DFT results

Formula  System  Theory  Final-state Ta–N bond length (new bond) [Å]
NH2/NH-terminated β-Si3N4(0001) (6.0 and 6.0 nm⁻², respectively)  reaction Ga-N-H* + TaCl5 → Ga-N-TaCl4* + HCl (next cycle's ligand exchange; following N-H* + GaMe3 → N-GaMe2* + CH4 and then N-GaMe2* + NH3 → N-GaMe(NH2)* + CH4 and then N-GaMe(NH2)* + NH3 → N-Ga(NH2)2* + CH4; the grafted Ga is bonded to one N and one NH2 of the surface), slab area 1.50 nm² per cell  r²SCAN+rVV10  1.95